* Zr₂Fe₃Si(101̄2) surface [P6₃/mmc, No. 194]: r2SCAN meta-GGA vacuum work function 3.42 eV
* Cd₂Sn₂Sb₃N(100) surface [C2, No. 5]: r2SCAN meta-GGA vacuum work function 4.80 eV
* Ti₆PtGa(211) surface [Pm3̄, No. 200]: r2SCAN meta-GGA vacuum work function 3.66 eV
* Cu2Au5 [I4/mmm], (103) surface: r2SCAN meta-GGA vacuum work function 4.88 eV
* TiPd₂(110) surface [I4/mmm, No. 139]: r2SCAN meta-GGA vacuum work function 4.43 eV
* Ti3MoRh [Cmcm], (010) surface: r2SCAN meta-GGA vacuum work function 3.62 eV
* HfNb2Mo [Immm], (015) surface: r2SCAN meta-GGA vacuum work function 3.85 eV
* Ta6AlSb [Pm-3], (201) surface: r2SCAN meta-GGA vacuum work function 4.21 eV
* TaNbTc₂(210) surface [Fm3̄m, No. 225]: r2SCAN meta-GGA vacuum work function 4.04 eV
* MAB phase manganese aluminum boride(041) surface: r2SCAN meta-GGA vacuum work function 4.63 eV
* Zr₃Cr₂Ga₆(011) surface [Pmmn, No. 59]: r2SCAN meta-GGA vacuum work function 4.28 eV
* Co2Al9 [P21/c], (111) surface, no spin: r2SCAN meta-GGA vacuum work function 4.09 eV
* Hf₅ZrC₄(100) surface [C2/m, No. 12]: r2SCAN meta-GGA vacuum work function 3.24 eV
* Fe₃GaAl₂(001) surface [P4/mmm, No. 123]: r2SCAN meta-GGA vacuum work function 4.43 eV
* TiWP₂(202̄1) surface [P3̄m1, No. 164]: r2SCAN meta-GGA vacuum work function 3.96 eV
* Fe₅B₆(101) surface [Cmmm, No. 65]: r2SCAN meta-GGA vacuum work function 5.05 eV
* BaSrCu2O4 [P4/mmm], (001) surface: r2SCAN meta-GGA vacuum work function 1.23 eV
* Y₃Cu₂Ga(011̄3) surface [P3̄m1, No. 164]: r2SCAN meta-GGA vacuum work function 3.30 eV
* HfZrC(110) surface [Imma, No. 74]: DFT (PBEsol) vacuum work function 3.67 eV
* Mn₃Pt(101̄3) surface [P6₃/mmc, No. 194]: r2SCAN meta-GGA vacuum work function 4.12 eV
* 1T-VS2 [P-3m1], (0001) surface: r2SCAN+rVV10 vacuum work function 5.76 eV
* Ti5S4 [I4/m], (110) surface: r2SCAN meta-GGA vacuum work function 3.50 eV
* GdNiSi₂(001) surface [Cmcm, No. 63]: r2SCAN meta-GGA vacuum work function 4.07 eV
* Ta4MoFe [P4/mmm], (116) surface: r2SCAN meta-GGA vacuum work function 3.90 eV
* Fe₁₃Ge₂(112̄) surface [P1̄, No. 2]: DFT (PBEsol) vacuum work function 4.91 eV
* Ti3Zn2N [P4132], (210) surface: r2SCAN meta-GGA vacuum work function 3.69 eV
* Pd₄InSi(210) surface [Pnma, No. 62]: DFT (PBEsol) vacuum work function 4.80 eV
* Sc₂Rh₃Au₃(101) surface [Pmmm, No. 47]: r2SCAN meta-GGA vacuum work function 4.35 eV
* Li3RhAl4 [I4/mmm], (101) surface: r2SCAN meta-GGA vacuum work function 3.26 eV
* MoSi2-type Ti2Zn [I4/mmm], (103) surface: r2SCAN meta-GGA vacuum work function 4.41 eV
* iron diboride(210) surface [Pnma, No. 62], no spin: r2SCAN meta-GGA vacuum work function 4.60 eV
* Co₃Si(0001) surface [P6₃/mmc, No. 194], no spin: DFT (PBEsol) vacuum work function 5.04 eV